DFT results

compound, symmetry, case, functional, remark, result, lab value
Sc3ReOs2Ge2B, Amm2, (102) surface, r2SCAN, -, surface formation energy 1.96 J/m2, -
CaNi4Sn2, I4/mcm, -, r2SCAN, -, bulk modulus K 120 GPa, -
NaCuAl2Te4, C2, -, DD-RSH-CAM with spin-orbit coupling, -, computed E_g 2.63 eV, -
CaCoRh2O5, Cmcm, -, r2SCAN+U, the magnetic order is undecided, net magnetization 0.00 μB/atom, -
Cs2Cu2In2Te5, I-4, (213) surface, r2SCAN+rVV10, may be polar, surface formation energy 0.32 J/m2, -
KMgSbTe, P4/nmm, -, "r2SCAN, for the best-conducting or the mean polarisation", -, threshold energy for interband transitions to give ε″ = 1 (most conductive or averaged polarisation) 0.52 eV; lowest plasmon energy for the electric field along the most conductive direction or averaged over directions 2.88 eV, -
LiF, P63/mmc, -, DD-r2SCANH, -, computed E_g 14.25 eV, "LiF (Fm-3m): band gap 13.6 eV (direct, at zone centre)"
ordered LuCu3In1.5Ga0.5O6, P-31m, -, r2SCAN+U, -, formation enthalpy -1.84 eV per atom, -